The band of the Si-H stretch of SiH bonded to three Si (2 modes per cell) at the reacting site after the step SiH3Cl(g) → SiH3* + Cl* (at two bonded surface atoms (bare Si and bare Si)) on H/Si(110) (H-capped everywhere but the reacting site) (cell covering 1.3 square nanometres) was studied in rev-vdW-DF2 (remark: the product may have lower forms), where its mean harmonic wavenumber weighted by IR intensity equals 2095 cm⁻¹.
Within RPBE//rev-vdW-DF2, the RuH(PF3)2_ads → RuH(PF3)_ads + PF3_ads step on the Ru/Si-terminated surface of CsCl-type RuSi(110) is found to have an activation barrier relative to the adsorbed reactant of 1.17 eV.
Within ωB97X-D3(BJ), the metathesis reaction Al(CH3)2Cl + AlH3 → AlH(CH3)Cl + AlH2(CH3) in the gas phase is found to have a length of the newly formed Al–H bond in the first product of 1.58 Å, a MBO(Al–H) for the new bond in the first product of 0.95, a Hirshfeld charge of Al in the first product of 0.55 e, an Al–C internuclear separation for the new bond in the second-listed product of 1.95 Å, a second-product Mayer bond order for the newly created Al–C bond of 1.07 and a Hirshfeld charge on Al in the second product of 0.52 e.
The reaction HfCpCl3 → Hf(C5H5)Cl2* + Cl* (HfCpCl3 = trichloro(cyclopentadienyl)hafnium) on hydroxylated monoclinic ZrO2(-111) with 4.5 bridging OH nm⁻² (cell footprint 1.33 nm², gas pressure set to 10 Pa) was studied in transition-state theory on ωB97M-V//r2SCAN+rVV10 (remark: r2SCAN+rVV10 missed its lab check on sticking probabilities), where its log10 of the backward rate constant (s⁻¹) at 250 °C equals 2.5.
Within r2SCAN+rVV10//rev-vdW-DF2, an adlayer of CuCp on Cu(111) (0.9 nm² of surface per periodic cell) (remark: not checked against measurements) is found to have an E_form per adsorbate (mean, 1.1 nm⁻², reference states Cu(s), CH4(g), H2(g)) of 6.38 eV, an E_form per adsorbate (mean, 3.3 nm⁻², reference states Cu(s), CH4(g), H2(g)) of 6.24 eV and an E_form per adsorbate (mean, 4.4 nm⁻², reference states Cu(s), CH4(g), H2(g)) of 6.45 eV.
CO overlayer on Mo(111) (1.2 nm² of surface per periodic cell) was studied in rev-vdW-DF2, where its integral adsorption energy per adsorbate at 0.8 nm⁻² (negative if bound) equals -2.03 eV, its integral adsorption energy per adsorbate at 3.3 nm⁻² (negative if bound) equals -2.18 eV, its integral adsorption energy per adsorbate at 5.8 nm⁻² (negative if bound) equals -2.18 eV, its integral adsorption energy per adsorbate at 7.5 nm⁻² (negative if bound) equals -2.09 eV, its integral adsorption energy per adsorbate at 9.2 nm⁻² (negative if bound) equals -1.97 eV and its integral adsorption energy per adsorbate at 11.6 nm⁻² (negative if bound) equals -1.76 eV.
Within r2SCAN, Si-site Bi in alpha-quartz SiO2 (total magnetic moment 1 μB for q = 0 and 0 μB for q = -1) is found to have a generalised configuration coordinate offset ΔQ between the 0 and -1 charge states of 14.40 amu^½ Å and a largest atomic displacement between the 0 and -1 charge states of 1.59 Å.
one F atom replacing one O atom in amorphous In-Ga-Zn oxide (In:Ga:Zn atomic ratio 1:3:2) (O site, defect-free cell: d(O–Ga) = 1.79 Å, d(O–Zn) = 1.94, 2.10 Å, d(O–In) = 2.41 Å) was studied in DD-PBE0 (remark: a learned potential made the glass; not checked against measurements; one site in one model; the ion has left its site, so it's more like an interstitial near a neutral vacancy), where its E_CBM - E(+1/-1) equals 0.13 eV.
Within r2SCAN+rVV10, a surface Ru atom (bonded to 6 Al and 4 Ru, and to Cl of the adsorbate; 0.1 Å above the adsorbate-free surface's top heavy atom; one of 2 alike) beside reacted AlMeCl2 (split into CH3AlCl (on Ru) and Cl (on Al and Ru)) on clean RuAl(110) surface (θ = 1.00 nm⁻²) (remark: other products may be lower) is found to have a d_min(Ru–Al) of 2.52 Å, a max. Ru-Al bond distance of 2.68 Å, a shortest Ru–Ru bond of 2.91 Å, a longest Ru–Ru bond length of 3.04 Å and a Ru(surface)-Cl(adsorbate) bond distance of 2.50 Å.
Within r2SCAN+rVV10, Al0.67Sc0.33N (wurtzite), B content 8.33% of cation sites ((0001)-oriented film at +3% biaxial strain, single Al28Sc16B4N48 special quasirandom structure) is found to have an effective CN of N of 3.2 and an average first-shell bond length of N of 1.867 Å.
Within PBEsol, a 4-atom Mn cluster on the bare m-HfO2(-111) surface (lowest-energy geometry found, no chemical reaction with the support) (remark: the same calculation in r2SCAN+rVV10 missed its lab check; rests on an intact structure that is metastable against reacting with the surface; the program warned about an electronic state; its magnetic state differs between methods) is found to have a binding energy per atom relative to isolated adatoms (positive = bound) of 0.88 eV and a ΔE for detaching one adatom to infinite separation on the surface of 1.55 eV.
Within LAK on r2SCAN geometries, an In atom (bonded to 6 O at 2.05 to 2.25 Å) in amorphous InGaZnO4 (cooled at 3 K/ps) (defect-free, quenched sample 4) (remark: such values missed their lab check, which had only other elements; a learned potential made the glass) is found to have a ¹¹⁵In quadrupolar coupling constant C_Q of 167 MHz.